CH₂N(CH₂)CHC(CH₂)O/Cu(111) adsorption system; rev-vdW-DF2; Bader net charge Q_ads -0.74 e; ΔΦ upon adsorption (1 adsorbate per 0.9 nm²) -0.69 eV; maximum harmonic vibrational wavenumber of the adsorbate 3131 cm-1
indium gallium oxide (amorphous, 3 In per 1 Ga), O atom (bonded to 3 In and 1 Ga at 1.91 to 2.33 Å), pristine structure from quench run 2; r²SCAN with semicore states (remark: such values missed their lab check; a learned potential made the glass; the sign means little, as η is near 1); ¹⁷O quadrupole coupling C_Q (eQV_zz/h) 1.81 MHz
gas-phase dissociative ionization e⁻ + Hguan → CH3CHNC(N(CH3)2)NHCH(CH3)2⁺ + CH3 + 2 e⁻, parent molecule: N,N'-diisopropyl-N'',N''-dimethylguanidine; r²SCAN-D4//ωB97X-D3(BJ); 0 K thermochemical limit for the reaction 7.59 eV
Al in place of Hf at the 180° domain wall on (010) in polar orthorhombic (Pca21) HfO2, with the tetragonal pattern kept and the polar layers in register, charge -1, defect at (0, 0, 0) of the non-polar parent's cell, one defect per 53 Å² of wall, wall moving with oxygen staying in its cation tetrahedron; PBEsol on r²SCAN+rVV10 geometries (remark: not checked against measurements); E_b of the pristine domain wall (same wall area) 0.234 eV
low-density amorphous structure of InGaZnO₄ at 5.24 grams per cubic centimetre, Ga atom (bonded to 4 O; 3.66 Å from the defect) at an O vacancy (charge 0; the missing O was bonded to 2 In and 2 Zn; nearest metals In at 1.5 Å, Zn at 2.3 Å, In at 2.3 Å, Zn at 3.3 Å and Ga at 3.4 Å); HSE06 on r²SCAN geometries (remark: such values missed their lab check; a learned potential made the glass); ⁷¹Ga quadrupole coupling C_Q (eQV_zz/h) 16.8 MHz
HfO₂ on (110) GaAs, Hf atom (bonded to 6 O at 2.03 to 2.33 Å and 1 As at 2.82 Å; 1.7 Å into the amorphous HfO2 from the interface) in a stack; HSE06 ΔSCF (remark: atoms' shifts narrowly missed their lab check; one small model of the interface; the frozen core made Hf's shifts 21% too large in test molecules); Hf 4f chemical shift from the average binding energy in the bulk-like region of the amorphous HfO₂ -0.37 eV
aqueous species Fe(CH₂O₂)(OH)(H₂O)₄²⁺, octahedral, sextet, ligand bound by 1 carboxyl O, protonated at carboxyl O; ligand, in any protonation state: formate; B3LYP-D4/C-PCM with no outer waters; O-H bond distance (most positive H) 0.973 Å; zero-point energy (ZPE) 384.5 kJ mol⁻¹; co-ordination number of the iron centre 6
amorphous ZrO2 between TiN(001) electrodes with 5.2 more O per nm², O atom (bonded to 4 Zr at 2.06 to 2.53 Å; 4.1 Å into the amorphous ZrO2 from the electrode's outer plane) in a stack; LAK ΔSCF on r²SCAN geometries (remark: atoms' shifts narrowly missed their lab check; one small model of the interface; the shift's zero is unsure by a few tenths of an eV); O 1s binding energy shift relative to the average in amorphous ZrO₂ at 3 to 5.5 Å from the metal 0.20 eV
Si(100)-(2×1), with one Cl on each dimer atom, etch step (*Si)2(*SiCl)SnCl + HCl(g) → (*Si)(*SiCl)SnCl2 + *SiH (HCl breaking the Sn-Si back bond; Sn in place of the reacting Si atom), 1.18 nm² cell; HSE06-D3(BJ)//r²SCAN+rVV10 (remark: not checked against measurements); energy change on adsorption of the intact reactant (negative if bound) -0.20 eV; energy of reaction (infinitely separated reactants to product) 0.31 eV
IrAl [Pm3̄m, #221], random vacancies on the Al sublattice, 2.8 defects per 100 lattice sites, i.e. 6% of the Al sublattice; r²SCAN on PBEsol geometries; approximate percentage of the projected density of states at E_F on Ir atoms 97 %; approximate percentage of the projected density of states at E_F on Al atoms 3 %
gaseous tris(dimethylamido)antimony (Sb(NMe2)3), Sb atom (bonded to 3 N), free molecule; r²SCAN ΔSCF on r²SCAN+rVV10 geometries (remark: its lab check passed, but lacked some of these elements; its calibration, in a metal, may not carry over); Sb 3d5/2 core-electron binding energy (CEBE) relative to vacuum after calibration to a single measured line 534.69 eV
H₂* on O-precovered Ru(0001), 11.8 O nm⁻², surface cell area 1.02 nm²; r²SCAN+rVV10//rev-vdW-DF2 (remark: the same calculation in rev-vdW-DF2 missed its lab check on clean surfaces; a stray imaginary mode, so a lower structure may lie near; it may split as it lands; it binds differently on the clean surface); adsorption energy penalty vs. the clean surface (positive = weaker binding) 0.61 eV
Si (Fd-3m) with Tl on 3.12% of the Si sites (1.5×10²¹ cm⁻³), periodic array of neutral dopants, at the undoped r2SCAN lattice, no spin-orbit coupling; LAK on r²SCAN geometries (remark: not checked against measurements); E_V − E_F 0.328 eV; depth of the Fermi level below the CBM 1.160 eV
fluorite CaF₂, Ru interstitial (Ruᵢ); HSE06 hybrid DFT (remark: a lower state may be missing; less sure for a partly filled d or f shell; the host's gap may be too narrow; this method missed its lab check); charge-state transition level (+3/+2) referenced to the VBM 3.18 eV; charge-state transition level (+3/+2) under the CBM 6.26 eV; charge-state transition level (+2/+1) referenced to the VBM 4.19 eV; charge-state transition level (+2/+1) under the CBM 5.25 eV; charge-state transition level (+1/0) referenced to the VBM 7.45 eV; charge-state transition level (+1/0) under the CBM 2.00 eV
reaction Co(CH3CH(CH3)NCHCHNC(CH3)CH3)(iPr-dad)* → Co(iPr-dad)* + CH3CH(CH3)NCHCHNC(CH3)CH3* on Al/Co-terminated CoAl(110), iPr-dad: 1,4-diisopropyl-1,4-diazabutadiene; harmonic transition-state theory on RPBE//rev-vdW-DF2 (remark: the program warned about an electronic state; the barrier may be far too high, as the path may not begin at the reactant's lowest pose); log10 of the forward rate coefficient in s⁻¹ at 200 °C 1.6; log10 of the forward rate coefficient in s⁻¹ at 300 °C 3.6; log10 of the forward rate coefficient in s⁻¹ at 400 °C 5.0
H diffusion along the coincidence interface of Rh(111) with N-terminated TiN(111), matched at 16:13 surface cells, rotated by 13.9°, TiN strained by -0.4% and -0.4%; r2SCAN meta-GGA (remark: this method missed its lab check; an idealized interface); diffusion activation energy along [1̄01], including any defect formation 0.32 eV; diffusion activation energy along [12̄1], including any defect formation 0.32 eV; minimum activation energy over directions, referenced to bulk diffusion -0.05 eV; Q_gb − Q_v + E_seg (minimum over directions, E_seg < 0 for segregation) -0.08 eV
Pd-for-Ru substitution in amorphous Ru₅₀Ta₅₀, averaged over the different sites; RPBE on r²SCAN geometries (remark: not checked against measurements; a learned potential made the glass; only 2 sites gave a value); ΔE_sub, reference: bulk Pd, bulk Ru 0.00 eV
gaseous MoBr(CO)4⁻, singlet, anion of: bromotetracarbonylmolybdenum; ωB97X-D3(BJ); d(Mo–Br) 2.598 Å; shortest centre–ligand Mo–C bond distance 1.921 Å; center-to-ligand d_max(Mo–C) 2.036 Å; smallest Br–Mo–C bond angle 93 degrees; largest angle subtended at Mo by Br and C 138 degrees; smallest C–Mo–C bond angle 85 degrees
Ge(100)-(2×1) with H-Ge-Ge-H surface dimers (one H per dimer atom), reaction Ge-H* + SnCl4 → Ge-Cl* + SnHCl3, 1.28 nm² supercell, gas pressure 10 Pa; transition-state theory on HSE06-D3(BJ)//r²SCAN+rVV10 (remark: r2SCAN+rVV10 missed its lab check on sticking probabilities); log10(r_net / s⁻¹) per site at 150 °C, competing reactions neglected -3.8; log10(r_net / s⁻¹) per site at 250 °C, competing reactions neglected -3.0; log10(r_net / s⁻¹) per site at 350 °C, competing reactions neglected -2.5; log10(r_net / s⁻¹) per site at 450 °C, competing reactions neglected -2.1
HfSiO4 [I41/amd], P on Si's site, in its lowest form at each charge; DD-r²SCAN (remark: not checked against measurements); lowest principal value of the elastic dipole tensor for q = -1, E_F = E_VBM (positive = expansive) 4.6 eV; intermediate principal double-force moment of the defect (elastic dipole, positive = expansive), charge -1, Fermi level at the top of the valence band 5.7 eV; P_max(q = -1, E_F = E_VBM), largest eigenvalue of the elastic dipole tensor (positive = expansion) 14.1 eV
reactant complex of the gas-phase oxidative addition Ir(C2H4)Cp + SiH2Cl2 → Ir(SiH2Cl)(C2H4)CpCl, singlet spin state; PBE0-D3(BJ)//ωB97X-D3(BJ) (remark: not checked against measurements); relative enthalpy at 298 K (vs. separated reactants) -57.7 kJ mol⁻¹
clean (101̄0)-oriented AlN surface, surface Al atom (bonded to 3 N, and to N of the adsorbate; level with the adsorbate-free surface's top heavy atom; one of 3 alike) beside the adsorbed product of the step Hf(NMe2)4 → Hf(NMe2)3* + NMe2*, areal coverage of 1.08 per square nanometer; r²SCAN ΔSCF on r²SCAN+rVV10 geometries (remark: its lab check passed, but had no case like this; its calibration, in a metal, may not carry over; the product may have lower forms); Al 2p3/2 BE (vs. E_vac of the adsorbate-free surface, one-point calibration to experiment) 77.95 eV
SiH₂I₂ over Mo(110) half covered by a (2×1) O adlayer in threefold hollows, coverage 0.89 per nm², reacted: split into SiH2 (on O) and 2 × I (on Mo), 2 I-Si bonds opened; vdW-DF2 (remark: not checked against measurements; other products may be lower); reactive adsorption energy relative to the gas-phase molecule (negative = exothermic) -2.13 eV
W (110), bare, (cyclopentadienyl)tris(dimethylamido)hafnium adsorbed on a full inhibitor layer of methanesulfonic acid (bound by MeSO3H → CH3SO3* + ½ H2; 6.1 per nm²), 1.48 nm² supercell; transition-state theory on r²SCAN+rVV10 (remark: not checked against measurements; with estimated vibrations); Arrhenius activation energy of molecular desorption at 250 °C 0.73 eV; log10 A (s⁻¹), molecular desorption, 250 °C 19.1; decadic logarithm of the molecular desorption rate constant in s⁻¹ at 150 °C 10.4; decadic logarithm of the molecular desorption rate constant in s⁻¹ at 250 °C 12.1